## amorphous InGaZnO4, O atom (bonded to 1 In and 3 Zn; 3.90 Å from the defect) at an O vacancy holding one H (charge +1; as H on metal; the missing O was bonded to 1 In, 1 Ga and 1 Zn; nearest metals Ga at 1.8 Å, Zn at 2.1 Å, In at 2.4 Å, Zn at 3.0 Å and Ga at 3.5 Å)
HSE06 on r2SCAN geometries results
remark: such values missed their lab check; a learned potential made the glass; includes a lasting rearrangement of the glass
¹⁷O quadrupolar coupling constant C_Q: 1.86 MHz